Crystal  Symmetry  Method  Result
InBr$_{2}$  Pnna, orthorhombic  r²SCAN+rVV10  number of 5s electrons per indium atom in filled states 1.4; normalized first moment of the occupied In 5s projected density of states about the VBM -3.31 eV; number of 5p electrons per indium atom in filled states 1.1; number of 4p electrons per bromine atom in filled states 5.3; normalized first moment of the occupied Br 4p projected density of states about the VBM -2.32 eV
Ba$_{4}$In$_{5}$  P6$_{3}$/mmc, hexagonal  DFT-r2SCAN  ρλ product along the least favorable axis 78.4 ×10⁻¹⁶ Ω m²; spin polarization P of the electric current 15 %
Ba$_{6}$As$_{3}$O  Cmc2$_{1}$, orthorhombic  r²SCAN+rVV10  mean Bader charge on barium atoms 1.24 e; mean Bader charge on arsenic atoms -1.96 e; mean Bader charge on oxygen atoms -1.47 e
KSr2BiF8  I4/mmm  DFT-r2SCAN  number of 3p electrons per potassium atom in filled states 6.0; normalized first moment of the occupied K 3p projected density of states about the VBM -9.82 eV; number of 6s electrons per bismuth atom in filled states 1.9; normalized first moment of the occupied Bi 6s projected density of states about the VBM -6.96 eV; number of 6p electrons per bismuth atom in filled states 0.9; normalized first moment of the occupied Bi 6p projected density of states about the VBM -3.53 eV
ScPd2Au  P4/mmm  DFT-r2SCAN  mean Bader charge on scandium atoms 1.69 e; mean Bader charge on palladium atoms -0.48 e; mean Bader charge on gold atoms -0.72 e
Ti$_{2}$Ni$_{2}$IrPdAl$_{2}$  P$\bar{4}$m2, tetragonal  DFT-r2SCAN  ρλ product along the least favorable axis 28.0 ×10⁻¹⁶ Ω m²
Pt3Sn2  Cmcm  DFT-r2SCAN  bare conduction-electron plasma energy E$_{p}$ 5.31 eV; minimum unscreened ħω_p over polarizations 4.49 eV; energy of the lowest-lying plasmon 13.98 eV; negative of the ratio of the real to the imaginary part of the permittivity at 633 nm 0.07; absorptance averaged over the solar spectrum in the opaque limit 40 %; visible light transmission (VLT) through a 10 nm film 26 %
TaRh$_{2}$  Cmmm, orthorhombic  DFT-r2SCAN  bulk modulus B$_{0}$ 272 GPa
SrNiF$_{5}$  P2$_{1}$/c, monoclinic  DFT-HSE06  size of the largest magnetic moment inside any nickel atomic sphere 0.86 μB
Na$_{2}$Cr$_{2}$AsSe$_{6}$  C2/m, monoclinic  DFT-r2SCAN  zz component of the Na electric-field-gradient tensor in its principal axis system -0.34 ×10²¹ V/m²; (V$_{xx}$ − V$_{yy}$)/V$_{zz}$ at the Na site 0.41; Na quadrupolar coupling magnitude 0.859 MHz; maximum sodium nuclear quadrupole resonance (NQR) frequency 0.441 MHz; zz component of the Cr electric-field-gradient tensor in its principal axis system 0.88 ×10²¹ V/m²; (V$_{xx}$ − V$_{yy}$)/V$_{zz}$ at the Cr site 0.29
LiCmMo$_{2}$O$_{8}$  I$\bar{4}$, tetragonal  DFT-r2SCAN  ab-plane effective electron mass 1.8 m₀; effective electron mass in the c direction 9.6 m₀
Ni$_{8}$Pt$_{3}$Ga  Cm, monoclinic  DFT-r2SCAN  formation energy per atom -0.1 eV per atom
LaIn  Pmma, orthorhombic  DFT-r2SCAN  volume-normalised absorption cross-section of a small spherical particle in water over 400–700 nm 16 μm²/μm³; volume-normalised absorption cross-section of a small spherical particle in water over 700–1350 nm 4.5 μm²/μm³
GaAlBi$_{2}$  I$\bar{4}$2d, tetragonal  r²SCAN+rVV10  real part ε$_{1}$ of the complex permittivity for 633 nm light 7.3; Im(ε) at 633 nm 16
CeZnGa  P6$_{3}$/mmc, hexagonal  DFT-r2SCAN  maximum integrated spin magnetization within an atomic sphere 1.04 μB
Sr$_{2}$NiAs$_{2}$  C2/m, monoclinic  DFT-r2SCAN  average interband ε₂ between 800 and 2500 nm 7.9